{"compound": "tetragonal C5 Si4 Sn1", "space_group": "I-4", "method": "DFT (PBEsol)", "direction-averaged n(0)": 2.793, "birefringence Δn (ne − no)": 0.014}
{"compound": "tetragonal scandium aluminum nitride ScAlN₂", "space_group": "P4/nmm", "method": "PET-OMAD-S (machine-learned potential)", "remark": "without LO-TO splitting", "highest-frequency Γ mode without LO–TO splitting [cm-1]": 765}